Calculated properties

SiMe4 adsorbed on 4H-SiC(0001), with one OH on each top Si atom, 1.02 intact molecules per nm² / r2SCAN+rVV10 (remark: an idealized termination) / net QTAIM charge of the adsorbate 0.01 e / vacuum-level change caused by the adsorbate 0.03 eV
Hf(NEtMe)4 adsorbed on Si(100)-(2×1), with one OH and one H on each dimer, and every OH on the same side of the row, coverage 0.42 per nm², intact / r2SCAN+rVV10 (remark: at best metastable, as a reacted form is lower in r2SCAN+rVV10) / net QTAIM charge of the adsorbate 0.14 e / vacuum-level change caused by the adsorbate -0.20 eV
CHF3 on clean Rh(111), 1.01 intact molecules per nm² / r2SCAN+rVV10 / net QTAIM charge of the adsorbate -0.05 e / work function shift upon adsorption 0.05 eV
AlCl3 on the GaN(10-10) surface, terminated by F on the outermost Ga and H on the outermost N, one per atom, 1.01 intact molecules per nm² / r2SCAN+rVV10 (remark: at best metastable, as a reacted form is lower in r2SCAN+rVV10) / net QTAIM charge of the adsorbate 0.07 e / vacuum-level change caused by the adsorbate 0.65 eV
CHCHO adsorbed on Mo(110) / rev-vdW-DF2 / net atoms-in-molecules (AIM) charge of the adsorbate -1.18 e / ΔΦ upon adsorption (1 adsorbate per 1.12 nm²) -0.21 eV / highest harmonic vibrational frequency of the adsorbate 3033 cm^-1
ZnMe2 adsorbed on β-Si3N4(0001) with 6.0 NH2 and 6.0 NH per nm², 0.67 intact molecules per nm² / r2SCAN+rVV10 / net QTAIM charge of the adsorbate -0.09 e / vacuum-level change caused by the adsorbate 0.73 eV
surface-bound Hf(N(CH3)2)(NH2) on HfN (100), Hf/N-terminated / rev-vdW-DF2 (remark: the program warned about an electronic state) / net atoms-in-molecules (AIM) charge of the adsorbate -0.29 e / ΔΦ upon adsorption (1 adsorbate per 1.03 nm²) -0.22 eV / highest harmonic vibrational frequency of the adsorbate 3392 cm^-1
SiH4 on F-capped TiN(111), one full F layer on the next layer's N sites, 1.08 intact molecules per nm² / r2SCAN+rVV10 (remark: an idealized termination) / net QTAIM charge of the adsorbate 0.02 e / work function shift upon adsorption 0.02 eV
O2 on clean CoSi2(111) with a Si-Co-Si trilayer termination, 0.91 intact molecules per nm² / r2SCAN+rVV10 (remark: at best metastable, as a reacted form is lower in r2SCAN+rVV10; a bond of the surface opens) / net QTAIM charge of the adsorbate -1.64 e / work function shift upon adsorption 0.32 eV / absolute value of the Hirshfeld magnetic moment on the adsorbate 0.00 Bohr magnetons
Al(CH3)3 adsorbed on Al/Sc-terminated Al3Sc(111) precovered with 16.4 Al per nm², 1.16 nm² cell / rev-vdW-DF2 (remark: the surface itself rearranges; an adsorbed state may be short-lived) / net atoms-in-molecules (AIM) charge of the adsorbate -0.26 e / adsorbate-induced work function change -0.11 eV / highest harmonic vibrational frequency of the adsorbate 3013 cm^-1
Ta(CH3O)3 adsorbed on Al-terminated Al3Ta(110) / rev-vdW-DF2 / net atoms-in-molecules (AIM) charge of the adsorbate -1.43 e / ΔΦ upon adsorption (1 adsorbate per 1.4 nm²) -0.90 eV / highest harmonic vibrational frequency of the adsorbate 3010 cm^-1
CH3N(CH2)CH3 adsorbed on the Al/Co-terminated CoAl(110) surface / rev-vdW-DF2 / net atoms-in-molecules (AIM) charge of the adsorbate -0.56 e / ΔΦ upon adsorption (1 adsorbate per 0.91 nm²) -1.11 eV / highest harmonic vibrational frequency of the adsorbate 3026 cm^-1
H2O2/RuAl(110), clean surface, 1.00 intact molecules per nm² / r2SCAN+rVV10 (remark: at best metastable, as a reacted form is lower in r2SCAN+rVV10) / net QTAIM charge of the adsorbate -0.06 e / work function shift upon adsorption -0.01 eV
SiH3 adsorbed on bare C54-TiSi2(001), coverage 0.64 per nm², intact / r2SCAN+rVV10 (remark: the thin slab distorts; the surface is metastable, as it has a lower form) / net QTAIM charge of the adsorbate -0.56 e / work function shift upon adsorption 0.16 eV / absolute value of the Hirshfeld magnetic moment on the adsorbate 0.00 Bohr magnetons
SiH2OH/Mo3Si(110) (Si-terminated) / rev-vdW-DF2 / net atoms-in-molecules (AIM) charge of the adsorbate -0.26 e / ΔΦ upon adsorption (1 adsorbate per 1.35 nm²) -0.28 eV / highest harmonic vibrational frequency of the adsorbate 3718 cm^-1
Al(C2H5)3 adsorbed on Al-terminated θ-CuAl2(001) precovered with 2.2 dmap per nm², 1.83 nm² cell, dmap: 1-dimethylamino-2-propoxide / rev-vdW-DF2 (remark: the surface itself rearranges; it may split as it lands) / net atoms-in-molecules (AIM) charge of the adsorbate -0.01 e / adsorbate-induced work function change 0.64 eV / highest harmonic vibrational frequency of the adsorbate 2984 cm^-1